DFT results

## Cl on O's site in a stack of orthorhombic Hf0.5Zr0.5O2 between TiN(111) electrodes with 5.6 more O per nm², 1.6 Å from the electrode's outer plane at interface 2, at a site bonded to 3 Ti + 1 Zr, 6.3×10¹³ per cm²
LAK results
remark: one site in one model
number of Bader electrons that the electrode gains from the defect: 0.49
Bader charge of the Cl atom: -0.84 e

## O_i in an Mo(110)/a-Al2O3/Mo(110) stack, interface 1, 2.1 Å from the electrode's surface plane, 8.9×10¹³ /cm²
LAK results
remark: one site in one model
number of Bader electrons that the electrode gains from the defect: -0.51
Bader charge of the O atom: -1.65 e

## Ta-for-Al substitution in the TaN(001)/a-Al2O3/TaN(001) stack (excess O: 4.8 nm⁻²), interface 1, 2.4 Å from the electrode's outer plane, site bound to 4 O, 8.0×10¹³ /cm²
HSE results
remark: one site in one model
number of Bader electrons that the electrode gains from the defect: 0.96
Bader charge of the Ta atom: 2.99 e

## Hf site occupied by Al in a stack of amorphous HfO2 between two Ti3AlC(001) contacts, site coordinated to 1 Al and 5 O, 2.9 Å from the electrode's surface plane at interface 1, 7.2×10¹³ cm⁻²
HSE results
remark: one site in one model; run without spin
number of Bader electrons that the electrode gains from the defect: -0.68
Bader charge of the Al atom: 2.56 e

## interstitial nitrogen in an a-SiO2 stack contacted on both sides by TaN(001) electrodes, with an O excess of 4.0 nm⁻², interface 1, 2.0 Å from the electrode's surface plane, 8.0×10¹³ /cm²
LAK results
remark: one site in one model
number of Bader electrons that the electrode gains from the defect: -1.21
Bader charge of the N atom: -1.66 e

## interstitial O in a stack of monoclinic HfO2(010) between W(110) electrodes with 5.6 more O per nm², interface 1, 1.5 Å from the electrode's surface plane, 9.4×10¹³ /cm²
GGA-PBEsol results
remark: one site in one model
number of Bader electrons that the electrode gains from the defect: -0.95
Bader charge of the O atom: -1.16 e

## platinum-electrode stack, Pt(111)/a-HfO2/Pt(111), with one oxygen vacancy, 3.7 angstrom from the electrode's outer atomic plane at interface no. 2, inside non-crystalline HfO2, bonding partners 4 Hf, 9.9×10¹³ per square centimetre
LAK results
remark: one site in one model; includes another atom's leaving its site; run without spin
number of Bader electrons that the electrode gains from the defect: 0.81

## H_i in an m-ZrO2(010) stack between TiN(001) electrodes with 5.5 O/nm² in excess, interface 1, 2.0 Å from the electrode's surface plane, 9.2×10¹³ /cm²
HSE results
remark: one site in one model
number of Bader electrons that the electrode gains from the defect: 0.39
Bader charge of the H atom: 0.60 e

## interstitial nitrogen in an a-SiO2 stack contacted on both sides by TiN(001) electrodes, with an O excess of 1.7 nm⁻², interface 1, 2.0 Å from the electrode's surface plane, 8.6×10¹³ /cm²
HSE results
remark: one site in one model
number of Bader electrons that the electrode gains from the defect: -1.58
Bader charge of the N atom: -1.67 e

## tungsten-electrode stack, W(110)/a-Al2O3/W(110), with one oxygen vacancy, site coordinated to 1 Al and 3 W, 1.4 Å from the electrode's surface plane at interface 1, 8.8×10¹³ cm⁻²
GGA-PBEsol results
remark: one site in one model
number of Bader electrons that the electrode gains from the defect: 0.90

## H interstitial in an o-phase Hf0.5Zr0.5O2 MIM capacitor (W(001) electrodes), interface 1, 1.4 Å from the electrode's surface plane, 7.5×10¹³ /cm²
LAK results
remark: one site in one model
number of Bader electrons that the electrode gains from the defect: -0.46
Bader charge of the H atom: -0.65 e

## Nb on Hf's site in a stack of monoclinic HfO2(010) between TiN(001) electrodes with 3.7 more O per nm², 2.9 Å from the electrode's outer plane at interface 1, at a site bonded to 6 O, 9.4×10¹³ per cm²
HSE results
remark: one site in one model
number of Bader electrons that the electrode gains from the defect: 0.42
Bader charge of the Nb atom: 2.91 e